DFT results

VSi2 (P6222), interstitial N, under 1 bar of N2, if no compound forms by RPBE on rescaled r2SCAN geometries (remark: not checked against measurements) -> log10 of the solubility in N atoms per host atom (100 °C) -33.5, log10 of the solubility in N atoms per host atom (400 °C) -20.7, log10 of the solubility in N atoms per host atom (800 °C) -14.7
P substituting for Al at the coincidence interface of NiAl(110) with N-terminated wurtzite AlN(000-1), most stable site, one solute atom per 0.93 nm², matched at 8:11 surface cells, rotated by 12.4°, AlN strained by 3.7% and -2.7% by DFT-r2SCAN (remark: an idealized interface, with no sites tried inside the AlN) -> shortest P-Ni distance from the solute 2.10 Å, shortest P-Al distance from the solute 2.50 Å, Bader charge of the P solute -0.73 e, Voronoi volume of the P solute 10.5 Å³
amorphous phase of In-Ga-Zn-O with 5:1:3 cation stoichiometry, In atom (bonded to 5 O; 2.69 Å from the defect) at an O vacancy holding one H (charge -1; as H on metal; the missing O was bonded to 3 In and 1 Zn; nearest metals In at 1.6 Å, In at 2.0 Å, Zn at 2.1 Å, In at 2.7 Å and In at 3.4 Å) by HSE06 on r2SCAN geometries (remark: such values missed their lab check, which had only other elements; a learned potential made the glass; it may ionize in a larger cell; metals trap two of the electrons, and in HSE06 such forms are almost never as stable as charge +1) -> quadrupole coupling C_Q of ¹¹⁵In -187 MHz
HfF2 on Hf/N-terminated HfN(100) by optB88-vdW//rev-vdW-DF2 (remark: the same calculation in rev-vdW-DF2 missed its lab check) -> formation energy (against Hf(s), HF(g) and H2(g)) -4.49 eV
Ru-for-Al substitution at the Al3Sc(111)‖bilayer-graphene coincidence interface, a single solute atom per 0.87 nm², 3:16 in-plane cell ratio, misoriented by 30°, graphene strained 1.8%/1.8% by RPBE+D4 (remark: not checked against measurements; an idealized interface, with no sites tried inside the graphene; a lower, rearranged form isn't counted) -> segregation energy from a substitutional site in bulk Al3Sc (negative if bound) (most stable site) 0.43 eV
amorphous Ta2O5 with a surface OH density of 4.7 nm⁻², surface O atom (bonded to H and Ta, and to Hf of the adsorbate; 1.9 Å below the adsorbate-free surface's top heavy atom) beside intact adsorbed HfCl4, surface coverage 0.79 nm⁻² by r2SCAN ΔSCF on r2SCAN+rVV10 geometries (remark: its lab check passed, but had no case like this; one small patch, and a learned potential made the glass; the surface is metastable, as it has a lower form) -> core-level O 1s binding energy (from the vacuum level of the adsorbate-free surface, calibrated to one measured line) 536.62 eV, core-level O 1s binding-energy shift (relative to the substrate's own line) 1.39 eV, initial-state part of the O 1s shift (relative to the substrate's own line) 0.33 eV, final-state (screening) part of the O 1s shift (relative to the substrate's own line) 1.06 eV
oxygen vacancy in amorphous indium–tantalum oxide (In:Ta atomic ratio 5:1), average of 4 O sites with 3 nearest-neighbor In by DFT-HSE06 (remark: a learned potential made the glass; not checked against measurements) -> lowest single-hop barrier (charge +2, the vacancy moves) 0.57 eV
pseudomorphic Si on Si0.75Ge0.25(001), Si atom (bonded to 3 Si at 2.35 to 2.37 Å and 1 Ge at 2.40 Å; 2.4 Å from the defect's centre; 7.6 Å into the Si0.75Ge0.25 from the other interface) at interstitial H (charge -1; 7.7 Å into the Si0.75Ge0.25 from the interface) in a stack by HSE06 ΔSCF (remark: atoms' shifts narrowly missed their lab check; one small model of the interface; the frozen core made Si's shifts 12% too large in test molecules) -> core-level Si 2p binding-energy shift (relative to the same atom without the defect) -0.33 eV
bare Mo(110) surface, surface Mo atom (bonded to 10 Mo, and to C and Ru of the adsorbate; 0.1 Å above the adsorbate-free surface's top heavy atom) beside intact adsorbed (benzene)(1,3-cyclohexadiene)ruthenium, surface coverage 0.89 nm⁻² by r2SCAN+rVV10 (remark: partly dissociated, with a bond stretched by over 18%) -> shortest bond length Mo-Mo 2.59 Å, longest bond length Mo-Mo 3.36 Å, bond length Mo-C (to the adsorbate) 2.55 Å, bond length Mo-Ru (to the adsorbate) 2.58 Å
threefold-coordinated Si atom with one dangling bond and three O neighbours, near the interface between SiO2 and Si(110), 4.3 Å into the amorphous SiO2 from interface 2, total charge 0, reaction: Si• + H2O → Si-OH + H by DFT-HSE06 (remark: one path at one site in one model; an end point may not be fully relaxed; more than one step, with one saddle converged; r2SCAN's zero-point terms may not suit the hybrids; not checked against measurements) -> energy of the transition state relative to the neutral dangling bond alone and H2O in the gas 0.35 eV
Mn_2 cluster on Si(100)-(2×1) with H on both dimer atoms, one apiece, lowest-energy structure found, surface reactions included by r2SCAN+rVV10 (remark: an atom lies within the surface; the lowest form lies wholly beneath the top layer; it reacts with the surface, and a lower structure may well be missing) -> shortest Mn-Mn distance within the cluster 2.90 Å, shortest distance to a surface Si atom 2.40 Å, net Bader charge on the cluster 1.03 e, net Hirshfeld spin moment on the cluster 6.2 μB, adhesion energy against the free cluster frozen in this shape (positive if bound) 3.40 eV
an intermediate of the gas-phase oxidative addition RhCl3 + GeH4 → RhH(GeH3)Cl3, singlet, with both the old and the new bonds by ωB97X-D3(BJ) -> Ge-H distance (bond that the reaction breaks) 1.63 Å, Ge-H Mayer bond order (bond that the reaction breaks) 0.52, Rh-Ge distance (bond that the reaction forms) 2.86 Å, Rh-Ge Mayer bond order (bond that the reaction forms) 0.27, Rh-H distance (bond that the reaction forms) 1.71 Å, Rh-H Mayer bond order (bond that the reaction forms) 0.41